First-principles data

rev-vdW-DF2 gives C-covered NiSi2(111) surface with Si termination (atomic C adlayer) (cell cross-section 1.15 nm^2) (remark: the surface itself rearranges; lies above a mixture of thinner and denser layers in rev-vdW-DF2) a work function at a coverage of 3.5 per nm² of 4.86 eV and a mean net charge per adsorbate from Bader analysis, coverage 3.5 per nm² of -2.11 e.